1. (110)-oriented germanium in which every top surface atom carries one H atom, etch step (*Ge)(*GeH)2Ge(OCH3) + H2O(g) → (*Ge)(*GeH)Ge(OCH3)(OH) + *GeH2 (H2O breaking the Ge-Ge chain bond), 1.36 nm² surface cell: transition-state theory on r2SCAN+rVV10 (remark: this method missed its lab check on barriers) log10 of the rate of crossing the barrier in s⁻¹ (from the gas at 1 Torr, per free site, 25 °C) -25.7, log10 of the rate of crossing the barrier in s⁻¹ (from the gas at 1 Torr, per free site, 250 °C) -13.7, log10 of the rate of crossing the barrier in s⁻¹ (from the gas at 1 Torr, per free site, 600 °C) -7.1, log10 of the rate constant of crossing the barrier in s⁻¹ (from the adsorbed state, 25 °C) -20.5, log10 of the rate constant of crossing the barrier in s⁻¹ (from the adsorbed state, 250 °C) -6.9
2. amorphous SiO2 with 4.1 F per nm², etch step (*O)2SiF2 + CF4(g) → (*O)SiF3 + *OCF3 (CF4 breaking the Si-O back bond; once the site has reacted with 1 HF), at the Si that starts bonded to F at 1.56, F at 1.57, O at 1.60 and O at 1.60 Å, whose 1.60 Å bond breaks, 1.45 nm² cell: transition-state theory on r2SCAN+rVV10 (remark: this method missed its lab check on barriers; one patch of a glass that a learned potential made; one site of one small amorphous model; the surface is metastable, as it has a lower form) log10 of the rate of crossing the barrier in s⁻¹ (from the gas at 1 Torr, per free site, 25 °C) -46.2, log10 of the rate of crossing the barrier in s⁻¹ (from the gas at 1 Torr, per free site, 250 °C) -25.6, log10 of the rate of crossing the barrier in s⁻¹ (from the gas at 1 Torr, per free site, 600 °C) -14.4, log10 of the rate constant of crossing the barrier in s⁻¹ (from the adsorbed state, 25 °C) -40.5, log10 of the rate constant of crossing the barrier in s⁻¹ (from the adsorbed state, 250 °C) -18.1, log10 of the rate constant of crossing the barrier in s⁻¹ (from the adsorbed state, 600 °C) -6.1
3. NH₂/NH-terminated β-Si₃N₄(0001) (6.0 NH₂/nm², 6.0 NH/nm²), etch step (*N)2Si(OH)2 + HF(g) → (*N)SiF(OH)2 + *NH (HF breaking the Si-N back bond; once the site has reacted with 1 H2O; the site also has a dative bond to *NH2), 1.50 nm² surface cell: transition-state theory on HSE06-D3(BJ)//r2SCAN+rVV10 with a ωB97M-V cluster correction (remark: r2SCAN+rVV10 missed its lab check on barriers; a higher saddle may lie on the way; a lower path may exist; includes the relief of any strain from the step before) log10 of the rate of crossing the barrier in s⁻¹ (from the gas at 1 Torr, per free site, 250 °C) -3.1, log10 of the rate of crossing the barrier in s⁻¹ (from the gas at 1 Torr, per free site, 600 °C) -0.7, log10 of the rate constant of crossing the barrier in s⁻¹ (from the adsorbed state, 25 °C) -9.4, log10 of the rate constant of crossing the barrier in s⁻¹ (from the adsorbed state, 250 °C) 0.1, log10 of the rate constant of crossing the barrier in s⁻¹ (from the adsorbed state, 600 °C) 5.1
4. Si(100)-(2×1) slab fully F-capped at the dimers, one F per dimer atom, etch step (*Si)SiF3 + Cl(g) → *Si• + SiClF3(g) (Cl• breaking the last Si-Si back bond; once the site has reacted with 2 F2), 1.18 nm² surface cell: transition-state theory on HSE06-D3(BJ)//r2SCAN+rVV10 with a ωB97M-V cluster correction (remark: r2SCAN+rVV10 missed its lab check on barriers; a barrierless path may exist; its electronic state is in doubt; semilocal DFT tends to lower or remove radicals' barriers; without the halogen atom's spin-orbit coupling) log10 of the rate of crossing the barrier in s⁻¹ (from the gas at 1 Torr, per free site, 25 °C) -1.1, log10 of the rate of crossing the barrier in s⁻¹ (from the gas at 1 Torr, per free site, 250 °C) 1.2, log10 of the rate of crossing the barrier in s⁻¹ (from the gas at 1 Torr, per free site, 600 °C) 2.5
5. otherwise adsorbate-free InN(10-10) surface, reaction Al(CH3)3(g) + NH2* → NH(Al(CH3)2)* + CH4(g) (exchange with a surface group; the two bonds swap partners) at a surface In atom, adjacent N-H group, surface supercell of 1.61 nm²: transition-state theory on rev-vdW-DF2//r2SCAN+rVV10 (remark: not checked against measurements; the surface rearranged as it relaxed) log10 of the rate of crossing the barrier in s⁻¹ (from the gas at 1 Torr, per free site, 700 °C) 4.3, log10 of the rate constant of crossing the barrier in s⁻¹ (from the adsorbed state, 400 °C) 3.3, log10 of the rate constant of crossing the barrier in s⁻¹ (from the adsorbed state, 550 °C) 5.1, log10 of the rate constant of crossing the barrier in s⁻¹ (from the adsorbed state, 700 °C) 6.4
6. Si0.5Ge0.5(100), with OH on each dimer's Si and H on its Ge, on alternate sides of the row, etch step (*Ge)2(*GeH)Si(OH) + HBr(g) → (*Ge)(*GeH)SiBr(OH) + *GeH (HBr breaking the Si-Ge back bond), at the Si that starts bonded to O at 1.66, Ge at 2.39, Ge at 2.39 and Ge at 2.46 Å, whose 2.39 Å bond breaks, 1.22 nm² cell: transition-state theory on HSE06-D3(BJ)//r2SCAN+rVV10 with a ωB97M-V cluster correction (remark: r2SCAN+rVV10 missed its lab check on barriers; one random arrangement of the alloy; this method's largest rise lies between other states) log10 of the rate of crossing the barrier in s⁻¹ (from the gas at 1 Torr, per free site, 25 °C) -4.5, log10 of the rate of crossing the barrier in s⁻¹ (from the gas at 1 Torr, per free site, 250 °C) -1.7, log10 of the rate of crossing the barrier in s⁻¹ (from the gas at 1 Torr, per free site, 600 °C) -0.1, log10 of the rate constant of crossing the barrier in s⁻¹ (from the adsorbed state, 25 °C) -1.4, log10 of the rate constant of crossing the barrier in s⁻¹ (from the adsorbed state, 250 °C) 4.6, log10 of the rate constant of crossing the barrier in s⁻¹ (from the adsorbed state, 600 °C) 7.8
7. clean AlN(000-1)-2×2 with Al adatoms, reaction N2H4(g) → NH2* + NH2* (dissociative adsorption; NH2 goes to the Al adatom and NH2 to the N rest atom) at an adatom and the nearest rest atom (bare Al and bare N), 1.00 nm² cell: transition-state theory on rev-vdW-DF2//r2SCAN+rVV10 (remark: r2SCAN+rVV10 missed its lab check on barriers) log10 of the rate of crossing the barrier in s⁻¹ (from the gas at 1 Torr, per free site, 1600 °C) 4.4, log10 of the rate constant of crossing the barrier in s⁻¹ (from the adsorbed state, 1100 °C) 8.7, log10 of the rate constant of crossing the barrier in s⁻¹ (from the adsorbed state, 1350 °C) 9.3, log10 of the rate constant of crossing the barrier in s⁻¹ (from the adsorbed state, 1600 °C) 9.8
8. clean Au(111), reaction W(CO)6 → W(CO)5* + CO* (dissociative adsorption), 1.16 nm² surface cell: transition-state theory on r2SCAN+rVV10 (remark: this method missed its lab check on barriers; a barrierless path may exist) log10 of the rate of crossing the barrier in s⁻¹ (from the gas at 1 Torr, per free site, 100 °C) -2.1, log10 of the rate of crossing the barrier in s⁻¹ (from the gas at 1 Torr, per free site, 200 °C) -1.6, log10 of the rate of crossing the barrier in s⁻¹ (from the gas at 1 Torr, per free site, 300 °C) -1.2, log10 of the rate of crossing the barrier in s⁻¹ (from the gas at 1 Torr, per free site, 400 °C) -1.0, log10 of the rate constant of crossing the barrier in s⁻¹ (from the adsorbed state, 100 °C) 3.6, log10 of the rate constant of crossing the barrier in s⁻¹ (from the adsorbed state, 200 °C) 5.3
9. hydroxylated Al₂O₃(0001) of the α phase, with 15.3 bridging OH groups per nm², reaction O-TaCl4* + H2O → O-TaCl3(OH)* + HCl (co-reactant's ligand exchange; following O-H* + TaCl5 → O-TaCl4* + HCl; the grafted Ta is bonded to one O and two OH of the surface), 1.37 nm² supercell: transition-state theory on HSE06-D3(BJ)//r2SCAN+rVV10 (remark: r2SCAN+rVV10 missed its lab check on barriers; a higher saddle may lie on the way; a lower path may exist) log10 of the rate of crossing the barrier in s⁻¹ (from the gas at 1 Torr, per free site, 100 °C) -3.0, log10 of the rate of crossing the barrier in s⁻¹ (from the gas at 1 Torr, per free site, 200 °C) -2.0, log10 of the rate of crossing the barrier in s⁻¹ (from the gas at 1 Torr, per free site, 300 °C) -1.3, log10 of the rate of crossing the barrier in s⁻¹ (from the gas at 1 Torr, per free site, 400 °C) -0.9, log10 of the rate constant of crossing the barrier in s⁻¹ (from the adsorbed state, 100 °C) -1.5, log10 of the rate constant of crossing the barrier in s⁻¹ (from the adsorbed state, 200 °C) 1.4
10. chlorinated m-HfO₂(-111) with 9.2 Cl/nm², ligand transfer Cl* + HBr → Br* + HCl, which hands Br to a top Hf atom (originally bonded to 4 O and 3 Cl), 1.31 nm² surface cell: transition-state theory on HSE06-D3(BJ)//r2SCAN+rVV10 (remark: r2SCAN+rVV10 missed its lab check on barriers; a lower path may exist; includes the strain of a crowded layer) log10 of the rate of crossing the barrier in s⁻¹ (from the gas at 1 Torr, per free site, 150 °C) -12.4, log10 of the rate of crossing the barrier in s⁻¹ (from the gas at 1 Torr, per free site, 250 °C) -9.6, log10 of the rate of crossing the barrier in s⁻¹ (from the gas at 1 Torr, per free site, 350 °C) -7.7, log10 of the rate constant of crossing the barrier in s⁻¹ (from the adsorbed state, 150 °C) -6.0, log10 of the rate constant of crossing the barrier in s⁻¹ (from the adsorbed state, 250 °C) -2.6, log10 of the rate constant of crossing the barrier in s⁻¹ (from the adsorbed state, 350 °C) -0.4